DFT results

r2SCAN predicts that a neutral Cu antisite on the Pt site in RhPt2Cu5 [I4/mmm, No. 139] (32-atom simulation cell) has an average outward breathing displacement of the defect's nearest neighbours of -0.034 Å and a largest displacement of a host atom of 0.038 Å.

r2SCAN gives a neutral Hf-on-Zr antisite (site 1 of 2) in HfZr2MoC4 [R3m] (32-atom cell) an average outward breathing displacement of the defect's nearest neighbours of -0.014 Å.

r2SCAN predicts that a neutral lattice vacancy (site 2 of 2) in Ge [P4_2/mnm, No. 136] (48-atom simulation cell) has an average outward breathing displacement of the defect's nearest neighbours of -0.116 Å and a largest displacement of a host atom of 0.395 Å.

r2SCAN predicts that a neutral Al vacancy (site 3 of 4) in ScGaAl4N6 [P3m1] (36-atom cell) has an average outward breathing displacement of the defect's nearest neighbours of 0.273 Å and a largest displacement of a host atom of 0.321 Å.

r2SCAN predicts that a neutral Zr vacancy (site 1 of 3) in Zr5N2 [P-1, No. 2] (28-atom simulation cell) has an average outward breathing displacement of the defect's nearest neighbours of 0.140 Å and a largest displacement of a host atom of 0.190 Å.

PBEsol gives a neutral Ga vacancy (next to 8 Ga, 2 Sr and 2 Zn) in SrZn3Ga9 [P-1] (26-atom cell) an average outward breathing displacement of the defect's nearest neighbours of -0.072 Å and a largest displacement of a host atom of 0.157 Å.

r2SCAN predicts that a neutral Sn antisite on the Te site (next to 1 Sn and 2 Zr) in ZrSnTe4 [Imma, No. 74] (24-atom simulation cell) has an average outward breathing displacement of the defect's nearest neighbours of 0.226 Å and a largest displacement of a host atom of 0.335 Å.

r2SCAN predicts that a neutral Ru-on-Al antisite in RuPt2NiAl4 [I4/mmm] (32-atom cell) has an average outward breathing displacement of the defect's nearest neighbours of 0.012 Å and a largest displacement of a host atom of 0.229 Å.

r2SCAN predicts that a neutral Sb antisite on the Hf site in Hf2ZrNi4Sb4 [I-42m, No. 121] (33-atom simulation cell) has an average outward breathing displacement of the defect's nearest neighbours of -0.026 Å and a largest displacement of a host atom of 0.071 Å.

PBEsol predicts that a neutral O vacancy in Pu2O2S [P-3m1, No. 164] (30-atom simulation cell) has an average outward breathing displacement of the defect's nearest neighbours of 0.100 Å and a largest displacement of a host atom of 0.119 Å.

HSE06 predicts that a neutral Ge vacancy in SnGe4SiN8 [I-4, No. 82] (28-atom simulation cell) has an average outward breathing displacement of the defect's nearest neighbours of 0.084 Å and a largest displacement of a host atom of 0.231 Å.

r2SCAN gives a neutral O vacancy (site 2 of 2) in CdO [Pmmn, No. 59] (24-atom simulation cell) an average outward breathing displacement of the defect's nearest neighbours of -0.173 Å and a largest displacement of a host atom of 0.291 Å.

r2SCAN gives a neutral Mg vacancy (5-fold site) in Mg3BN3 [P4/mmm, No. 123] (56-atom simulation cell) an average outward breathing displacement of the defect's nearest neighbours of 0.172 Å and a largest displacement of a host atom of 0.175 Å.

r²SCAN+rVV10 gives a neutral Cu vacancy in Cu2MoTe4 [I-4, No. 82] (35-atom simulation cell) an average outward breathing displacement of the defect's nearest neighbours of -0.054 Å and a largest displacement of a host atom of 0.107 Å.

r2SCAN predicts that a neutral Cu antisite on the Zn site in Cu2ZnI4 [P-42m, No. 111] (28-atom simulation cell) has an average outward breathing displacement of the defect's nearest neighbours of -0.032 Å and a largest displacement of a host atom of 0.050 Å.

r2SCAN predicts that a neutral Ge-on-Cu antisite (site 3 of 4) in Cu9Zn2Ge [P4/mmm] (48-atom cell) has an average outward breathing displacement of the defect's nearest neighbours of 0.035 Å and a largest displacement of a host atom of 0.075 Å.

r2SCAN gives a neutral Mg vacancy in MgZr2Mo [P4/mmm, No. 123] (32-atom simulation cell) an average outward breathing displacement of the defect's nearest neighbours of 0.006 Å and a largest displacement of a host atom of 0.090 Å.

r2SCAN gives a neutral Cu vacancy in Cu2ZnGaTe4 [I-42m] (32-atom cell) an average outward breathing displacement of the defect's nearest neighbours of -0.087 Å and a largest displacement of a host atom of 0.088 Å.

r2SCAN gives a neutral C antisite on the B site in CaPt2B2C [I4/mmm, No. 139] (30-atom simulation cell) an average outward breathing displacement of the defect's nearest neighbours of 0.073 Å and a largest displacement of a host atom of 0.109 Å.

r2SCAN predicts that a neutral K vacancy (16-fold site) in K8Na3Tl13 [R-3m, No. 166] (24-atom simulation cell) has an average outward breathing displacement of the defect's nearest neighbours of -0.054 Å and a largest displacement of a host atom of 0.395 Å.

r2SCAN predicts that a neutral Ti antisite on the Si site in TaTi2C2Si [P-3m1, No. 164] (48-atom simulation cell) has an average outward breathing displacement of the defect's nearest neighbours of 0.076 Å and a largest displacement of a host atom of 0.098 Å.

r2SCAN gives a neutral W vacancy in D019 WIr3 [P6_3/mmc, No. 194] (24-atom simulation cell) an average outward breathing displacement of the defect's nearest neighbours of -0.001 Å and a largest displacement of a host atom of 0.038 Å.

r2SCAN gives a neutral Se vacancy in Au3VSe4 [P-43m, No. 215] (32-atom simulation cell) an average outward breathing displacement of the defect's nearest neighbours of -0.609 Å and a largest displacement of a host atom of 0.873 Å.

PBEsol gives a neutral Co vacancy in Ag3CuCo2Sn2 [R-3m, No. 166] (32-atom simulation cell) an average outward breathing displacement of the defect's nearest neighbours of -0.029 Å and a largest displacement of a host atom of 0.333 Å.

r2SCAN gives a neutral P vacancy (site 6 of 6) in InGaAl4P6 [P3m1, No. 156] (36-atom simulation cell) an average outward breathing displacement of the defect's nearest neighbours of -0.200 Å and a largest displacement of a host atom of 0.751 Å.

r²SCAN+D3(BJ) predicts that a neutral Te antisite on the Pd site (site 3 of 3) in Ti2Pd3Te8Se2 [P3m1, No. 156] (45-atom simulation cell) has an average outward breathing displacement of the defect's nearest neighbours of 0.248 Å and a largest displacement of a host atom of 0.271 Å.

r2SCAN gives a neutral Ta antisite on the Al site in TaIrAl [P-62m, No. 189] (27-atom simulation cell) an average outward breathing displacement of the defect's nearest neighbours of 0.027 Å and a largest displacement of a host atom of 0.262 Å.

r2SCAN gives a neutral Si vacancy (next to 3 Ge and 1 Si) in Sn3Ge5Si4 [Cm, No. 8] (36-atom simulation cell) an average outward breathing displacement of the defect's nearest neighbours of -0.544 Å and a largest displacement of a host atom of 2.270 Å.

r²SCAN+D3(BJ) predicts that a neutral Se vacancy in BSeS [P-1, No. 2] (36-atom simulation cell) has an average outward breathing displacement of the defect's nearest neighbours of -0.342 Å and a largest displacement of a host atom of 1.167 Å.

r2SCAN predicts that a neutral Au vacancy in Sr2CaAu2 [P4/mbm, No. 127] (40-atom simulation cell) has an average outward breathing displacement of the defect's nearest neighbours of 0.058 Å and a largest displacement of a host atom of 0.135 Å.

HSE06 predicts that a neutral S vacancy (site 1 of 3) in BaMgSiS4 [P2_1/m, No. 11] (28-atom simulation cell) has an average outward breathing displacement of the defect's nearest neighbours of -0.259 Å and a largest displacement of a host atom of 0.419 Å.

HSE06 gives a neutral S-on-Te antisite (next to 4 Cd) in PbCd5S3Te3 [Cm] (36-atom cell) an average outward breathing displacement of the defect's nearest neighbours of -0.233 Å and a largest displacement of a host atom of 0.273 Å.